We ran HSE06 on Ti_Ga in cubic GaAs (charge 0, spin 1/2, about D2d symmetry, nucleus: As with 3 Ga at 2.45 to 2.46 Å and 1 Ti at 2.51 Å, 2.51 Å from the atom with the most spin, mean of 4 alike) and found that its ⁷⁵As nuclear quadrupole coupling constant is -95.5 MHz, its nuclear quadrupole coupling asymmetry η is 0.04, its Voronoi atomic spin population ρ is -0.011 electrons, its s-orbital spin population in the atom's PAW sphere is -0.002 electrons, its atomic p spin population ρp (PAW sphere) is -0.017 electrons and its d-projected spin magnetization within the atom's PAW sphere is 0.003 electrons.